Simulation summary

* interstitial N₂ in an amorphous In–Ga–Zn oxide with atomic ratio In:Ga:Zn = 1:1:4, EF = EC, N₂ gas reference: HSE06 (relaxed in HSE06) (remark: a learned potential made the glass; not checked against measurements; without dispersion) standard deviation among sites neighboring voids of the formation energy of the defect with charge 0 0.30 eV
* one extra water molecule, undissociated or as two hydroxyl groups, in amorphous In-Ga oxide with In:Ga = 2:1, Fermi level at the conduction band minimum, versus a gas-phase water molecule: HISS (remark: a learned potential made the glass; not checked against measurements, and a related check on crystals missed; without dispersion) standard deviation of the hydroxyl-pair formation energy over sites neighbouring voids, charge 0 0.42 eV, standard deviation over sites beside voids of the formation energy, charge 0, intact molecule 0.60 eV